{"compound": "InGaZnO₄ with an amorphous structure", "system": "O atom (bonded to 2 In and 1 Ga; 3.25 Å from the defect) at an O vacancy (charge 0; the missing O was bonded to 2 In, 1 Ga and 1 Zn; nearest metals Ga at 1.4 Å, In at 2.0 Å, Zn at 2.5 Å, In at 2.7 Å and Zn at 3.2 Å)", "method": "r2SCAN", "remark": "such values missed their lab check; a learned potential made the glass", "C_Q (e²qQ/h) of ¹⁷O [MHz]": 5.89, "EFG asymmetry parameter η": 0.47}